With HSE06+D3, we obtain for a sheet of Sn2PtS6 (R-3) (2 layers) an electron affinity of 4.42 eV.
Calculations on a cubic LiI(110) slab (thickness t = 8.4 Å) with HSE06 yield an ionization potential of 6.64 eV. Experimentally, LiI (Fm-3m) has an ionisation energy of 7.3 eV (photoemission threshold).
With HSE06, we obtain for an Y₃Sn₇(100) slab (Cmmm, No. 65) (thickness t = 8.7 Å) (remark: doubtful: it includes the strain energy of another functional's geometry) a surface energy of 0.76 J/m².
With LDA, we obtain for a fluorine substitutional on oxygen (site 1 of 4) in MgSiO₃ (Imm2, No. 44) (1 out of 18) (remark: doubtful: it includes the strain energy of another functional's geometry) a substitution energy of 2.98 eV.
Calculations on a neutral vacant oxygen site (site 2 of 3) in double perovskite Sc₂MnNiO₆ (40-atom supercell, referenced to the pure elements) with r²SCAN (remark: not the ground state) yield a formation energy of 4.23 eV.
Calculations on a carbon substitutional on phosphorus in BeGePAs (Cc, No. 9) (1 out of 8) with HSE06 yield a theoretical widest gap near the Fermi level of 1.272 eV and a theoretical gap between filled and empty levels of 0.000 eV.
With GGA-PBEsol, we obtain for a neutral In vacancy in In2TeS4 (I4/m) (28-atom cell) a net spin moment of the cell of 2.974 μB and a largest spin moment on one atom of 0.192 μB.
Calculations on Ti₄MoCo₃ (P4/mmm, No. 123) with PET-OMat-S (machine-learned potential) yield a formation energy of -0.32 eV per atom.
With r²SCAN, we obtain for a PtPdTeSe₃(010) slab (Pc, No. 7) (thickness t = 12.0 Å) a work function of 4.81 eV.
With HSE06, we obtain for YPtSi (Pnma, No. 62) a density of states within about 0.4 eV of the Fermi level of 0.311 states/eV per atom.
Calculations on AuCu₂Zn (I4/mmm, No. 139) with rMS-RPBEl (remark: doubtful: it includes the strain energy of another functional's geometry) yield a formation energy of -0.14 eV per atom.
With GGA-PBEsol, we obtain for Pd substituting for Pt (site 2 of 2) in PtSi3As2 (P1) (1 in 6) a substitution energy of 0.76 eV.
With r²SCAN, we obtain for a ZnBi₂F₈(010) slab (C2/m, No. 12) (thickness t = 7.3 Å) an ionization potential of 7.88 eV.
Calculations on Mg substituting for Sc in Sc3RhGa3Si2 (P31m) (1 in 9) with MACE-MPA-0 (machine-learned potential) yield a substitution energy of 1.59 eV.
With LDA, we obtain for an YCo₂AlC(100) slab (Cmcm, No. 63) (thickness t = 3.8 Å) (remark: doubtful) a density of states within about 0.2 eV of the Fermi level of 0.916 states/eV per atom.
Calculations on HfP2S6 (Fdd2) with MS0 yield a theoretical widest gap near the Fermi level of 2.853 eV and a theoretical gap between filled and empty levels of 2.853 eV.
With HSE03, we obtain for Mo₃SiGe₅ (C2, No. 5) a theoretical band gap of 0.23 eV.
Calculations on La2CoCuO6 (R-3) with GGA-PBEsol yield a volume of 11.2 Å³ per atom.
With PET-OMat-S (machine-learned potential), we obtain for ZnSnSb2 (I-42d) a formation energy of -0.05 eV per atom.
Calculations on CeN (Fm3̄m, No. 225) with r²SCAN yield a density of states within about 0.4 eV of the Fermi level of 1.409 states/eV per atom.
Calculations on an ultrathin sheet of CrPS₃Te with r²SCAN yield a largest spin moment on one atom of 2.985 μB.
Calculations on neutral oxygen at an interstitial site in W₂TiMoTe₈ (P6̄m2, No. 187) (36-atom supercell, referenced to the pure elements) with rVV10 yield a formation energy of -1.50 eV.
With GGA-PBEsol, we obtain for Cs₂SnHg₂Te₄ (C2/m, No. 12) a bulk modulus of 21 GPa.
Calculations on an aluminum substitutional on indium (next to 2 Ir) in BaIrIn₄ (Pmma, No. 51) (1 out of 16) with r²SCAN yield a lattice constant a of 8.578 Å, a lattice constant b of 4.444 Å, a lattice constant c of 7.980 Å, a mean distance from the doped site to its 2 nearest neighbours of 2.398 Å and a change in volume per atom of -1.234 %.
Calculations on ordered PbSe₀.₇₅Te₀.₂₅ (P2₁/m, No. 11) with BLYP yield a theoretical band gap of 0.65 eV.
With r2SCAN+rVV10, we obtain for VNiGe (Pnma) a volume of 12.7 Å³ per atom.
Calculations on Li2BaAs2 (I4/mmm) with TM (remark: doubtful: the gap is so narrow that the bands may be crossed or inverted) yield a theoretical smallest direct gap of 0.484 eV.
With HSE06, we obtain for a vanadium substitutional on uranium in K₂UO₄ (I4/mmm, No. 139) (1 out of 5) a theoretical widest gap near the Fermi level of 2.930 eV, a theoretical gap between filled and empty levels of 0.521 eV, a net spin moment of the cell of 1 μB and a largest spin moment on one atom of 0.288 μB.
With r2SCAN+D3(BJ), we obtain for a neutral vacant selenium site (site 2 of 6) in Hf₄PtSe₆Te₄ (P3m1, No. 156) (45-atom supercell) a density of states within about 0.4 eV of the Fermi level of 0.271 states/eV per atom.
Calculations on an ultrathin sheet of Sb₂Se₃ (P2₁/c, No. 14) (number of layers: 2) with r2SCAN+D3(BJ) yield a mean electron effective mass of 0.50 electron masses.
With r²SCAN, we obtain for Li substituting for Cu in LaCuZnGa2 (I-4m2) (1 in 5) a lattice constant a of 4.312 Å, a lattice constant c of 10.29 Å, a mean distance from the doped site to its 4 nearest neighbours of 2.621 Å and a change in volume per atom of 1.101 %.
With r²SCAN, we obtain for In3AlP2As2 (Cmm2) a mean electron effective mass of 0.09 electron masses.